{"formula": "AlN(0001) with a mixed 3:1 NH₂:NH₃ termination, one group on every top Al atom", "case": "reaction N-H* + HfCl4 → N-HfCl3* + HCl, surface cell area 1.00 nm²", "xc": "rev-vdW-DF2//r2SCAN+rVV10", "remark": "r2SCAN+rVV10 missed its lab check on barriers; the polar slab has an unscreened field", "activation barrier relative to the adsorbed state [eV]": 0.97, "saddle-point energy relative to the isolated reactants [eV]": -0.37}
{"formula": "In₀.₂₅Ga₀.₇₅N (101̄0) surface, otherwise clean", "case": "reaction Mg(C5H5)2(g) + NH2* → NH(MgC5H5)* + C5H6(g) (exchange with a surface group; the two bonds swap partners) at a surface Ga atom, adjacent N-H group, surface supercell of 1.39 nm²", "xc": "RPBE//r2SCAN+rVV10", "remark": "not checked against measurements; a higher saddle may lie on the way; a lower path may exist; crowded by its periodic images; one random arrangement of the alloy; the saddle covers only a later part of the step", "activation energy from the start of the reaction path [eV]": 1.50, "energy of the transition state above the separated reactants [eV]": 0.74, "E_b,rev referenced to the adsorbed products [eV]": 0.44}
{"formula": "hydroxylated bixbyite In₂O₃(111) with 3.4 bridging OH/nm²", "case": "reaction O-H* + MoO2Cl2 → O-MoO2Cl* + HCl (first ligand exchange), 1.78 nm² supercell", "xc": "rev-vdW-DF2//r2SCAN+rVV10", "remark": "r2SCAN+rVV10 missed its lab check on barriers; a more strongly bound state lies off this path", "E_a from the adsorbed state [eV]": 0.66, "overall energy barrier including desorption (largest rise from any state to a later one) [eV]": 0.74}
{"formula": "hydroxylated α-cristobalite SiO₂(101) with 4.9 single silanols per nm²", "case": "reaction O-Sn(NMe2)3* + OH → O-Sn(NMe2)2(OH)* + NMe2 (ligand's substitution by a radical; following O-H* + Sn(NMe2)4 → O-Sn(NMe2)3* + HNMe2; the grafted Sn is bonded to one O of the surface), 1.63 nm² supercell", "xc": "RPBE//r2SCAN+rVV10", "remark": "not checked against measurements; an electron probably moves on adsorption; the saddle may be that of another motion; the surface has already gained unpaired spins", "E_a from the adsorbed state [eV]": 0.12, "overall energy barrier including desorption (largest rise from any state to a later one) [eV]": 0.12}
{"formula": "bare (100) face of TiN", "case": "reaction MoO2Br2 → MoO2Br* + Br* at a full inhibitor layer of acetylacetone (enol) (bound by Hacac → C5H7O2* + ½ H2; 3.4 per nm²), surface cell area 1.78 nm²", "xc": "r2SCAN+rVV10", "remark": "not checked against measurements; from a constrained structure, not a true saddle; its electronic state is in doubt; the adsorbed precursor is ionized, so this holds only at about one per cell", "activation barrier relative to the adsorbed state [eV]": 0.89}
{"formula": "otherwise Cl-terminated Si(001)-(2×1)", "case": "reaction SiH3CH3(g) → SiH2CH3* + H* (dissociative adsorption) at the two atoms of one dimer (bare Si and bare Si), 2.36 nm² supercell", "xc": "rev-vdW-DF2//r2SCAN+rVV10", "remark": "r2SCAN+rVV10 missed its lab check on barriers", "E_a from the adsorbed state [eV]": 0.34, "energy of the transition state above the separated reactants [eV]": -0.39, "ΔE‡_rev [eV]": 1.90}
{"formula": "Ir(111) with a terrace Br density of 3.9 per nm²", "case": "etch step *IrBr + *Br → IrBr2(g) (the Ir is an adatom, and takes Br from the terrace), 1.02 nm² supercell", "xc": "RPBE//r2SCAN+rVV10", "remark": "not checked against measurements; its electronic state is in doubt", "reaction barrier [eV]": 0.01, "reverse barrier height referenced to the adsorbed products [eV]": 0.18}
{"formula": "otherwise H-covered Al0.25Ga0.75N(0001)", "case": "reaction NH2* + H* → NH3(g) (recombinative desorption) at two neighbouring top atoms (Ga-NH2 and Ga-H), H on three top atoms in four, 1.04 nm² cell", "xc": "HSE06-D3(BJ)//r2SCAN+rVV10", "remark": "r2SCAN+rVV10 missed its lab check on barriers; one random arrangement of the alloy; the surface rearranged as it relaxed", "energy barrier [eV]": 1.67, "E_b,rev referenced to the adsorbed products [eV]": 0.56, "overall energy barrier including desorption (largest rise from any state to a later one) [eV]": 2.99}
{"formula": "β-Si3N4(0001) with 6.0 OH and 6.0 NH per nm²", "case": "etch step (*N)SiF3 + H2O(g) → *NH + SiF3(OH)(g) (H2O breaking the last Si-N back bond; once the site has reacted with 2 HF), 1.50 nm² cell", "xc": "HSE06-D3(BJ)//r2SCAN+rVV10 with a ωB97M-V cluster correction", "remark": "r2SCAN+rVV10 missed its lab check on barriers; the surface is metastable, as it has a lower form", "E_a (from the adsorbed state) [eV]": 1.63, "ΔE_TS vs. isolated reactants [eV]": 1.07, "reverse activation barrier with respect to the adsorbed final state [eV]": 2.15}
{"formula": "a-HfO₂ (6.7 OH/nm²)", "case": "reaction O-H* + HfCpCl3 → O-HfCl3* + CpH (HfCpCl3 = trichloro(cyclopentadienyl)hafnium), surface cell area 1.19 nm²", "xc": "ωB97M-V//r2SCAN+rVV10", "remark": "r2SCAN+rVV10 missed its lab check on barriers; one patch of a glass that a learned potential made", "activation barrier relative to the adsorbed state [eV]": 1.43, "saddle-point energy relative to the isolated reactants [eV]": -1.13}
{"formula": "amorphous Al2O3 with 7.2 OH per nm²", "case": "reaction O-H* + BuCN → O-(BuCN·H)* (BuCN = pentanenitrile), 1.11 nm² cell", "xc": "r2SCAN+rVV10", "remark": "this method missed its lab check on barriers; a higher saddle may lie on the way; one patch of a glass that a learned potential made; the slab has a lower form", "activation barrier relative to the adsorbed state [eV]": 1.36, "saddle-point energy relative to the isolated reactants [eV]": 0.19}
{"formula": "a-TiO₂ (4.1 OH/nm²)", "case": "reaction O-H* + Hf(MeCp)2Me2 → O-Hf(MeCp)2Me* + CH4 (Hf(MeCp)2Me2 = dimethylbis(methylcyclopentadienyl)hafnium), surface cell area 1.46 nm²", "xc": "optB88-vdW//r2SCAN+rVV10", "remark": "r2SCAN+rVV10 missed its lab check on barriers; one patch of a glass that a learned potential made", "activation barrier relative to the adsorbed state [eV]": 0.32, "saddle-point energy relative to the isolated reactants [eV]": -1.12}